{"formula": "Bi3AsS6", "sg": "R3m", "xc": "DFT-LDA", "theoretical band gap [eV]": 0.19}